{"formula": "CsCd5Tl4", "sg": "P-3m1", "xc": "r²SCAN", "E_form [eV per atom]": 0.0}
{"formula": "rock-salt tin monophosphide", "xc": "r²SCAN+rVV10", "E_form [eV per atom]": 0.0}
{"formula": "ScTa2C3", "sg": "P-3m1", "xc": "GGA-PBEsol", "E_form [eV per atom]": -0.8}
{"formula": "Pd2PbSb", "sg": "P-6m2", "xc": "r²SCAN", "E_form [eV per atom]": -0.4}
{"formula": "CrTe2Cl", "sg": "Cmcm", "xc": "r²SCAN+rVV10", "E_form [eV per atom]": -0.7}
{"formula": "BaTeF6", "sg": "Fdd2", "xc": "r²SCAN", "E_form [eV per atom]": -3.0}
{"formula": "Zr2Nb2MoAl", "sg": "Cmcm", "xc": "GGA-PBEsol", "E_form [eV per atom]": -0.2}
{"formula": "Cs2LiBiF6", "sg": "Fm-3m", "xc": "HSE", "E_form [eV per atom]": -2.7}
{"formula": "Ca2OF2", "sg": "P-3m1", "xc": "r²SCAN", "E_form [eV per atom]": -3.8}
{"formula": "AsF3 (arsenic trifluoride)", "sg": "Pna21", "xc": "r²SCAN", "E_form [eV per atom]": -2.3}
{"formula": "TlLaO2", "sg": "R-3m", "xc": "r²SCAN+rVV10", "E_form [eV per atom]": -2.5}
{"formula": "LiAlMo2O8 (lithium aluminum molybdate)", "sg": "P2", "xc": "r²SCAN", "E_form [eV per atom]": -2.4}
{"formula": "distorted rutile molybdenum dioxide", "xc": "r²SCAN", "E_form [eV per atom]": -2.1, "experiment": "formation enthalpy = -588.9 kJ/mol (298 K)"}
{"formula": "skutterudite Sn3Ir2Te3", "sg": "R-3", "xc": "r²SCAN+rVV10", "E_form [eV per atom]": -0.5}
{"formula": "SrPtSb", "sg": "P-6m2", "xc": "r²SCAN", "E_form [eV per atom]": -1.1}
{"formula": "Rb6O2Te", "sg": "P-31m", "xc": "r²SCAN+rVV10", "E_form [eV per atom]": -1.1}